## La₁₂Ce₄OTe₃₁ (space group Cm)
DFT (r2SCAN) results
remark: the magnetic order is undecided
largest atomic moment: 1.05 μB
magnetisation: 0.00 T

## Cd₂Si₃Se₈ (space group P4̄), (001) surface
DFT (r2SCAN) results
surface energy: 0.4 J/m²

## K₈Sr₈PbSn₇HCl₃₈F (space group P1)
hybrid DFT (HSE06) results
calculated band gap with spin-orbit coupling: 3.58 eV

## BaZnSi (space group P6̄m2)
DFT (PBEsol) results
shear modulus: 33 GPa
Young's modulus: 81 GPa

## HgIr₂S₅ (space group C2/m)
DFT (r2SCAN) results
calculated band gap: 0.4 eV

## Co4SiSb2 (space group P63/mmc), (0001) surface
DFT (r2SCAN) results
surface energy: 1.1 J/m²

## Li₂₉Mg₆Ni₄ (space group I4/mmm)
DFT (r2SCAN) results
remark: the magnetic order is undecided
largest atomic moment: 0.36 μB
magnetisation: 0.01 T
size of the spin polarisation at Fermi level: 2 %
lead of parallel spins over the best other order: 0.0 meV per magnetic atom

## Cu₈RuV₇O₃₂ (space group Cmm2)
r²SCAN+U+rVV10 results
volume: 11 Å³ per atom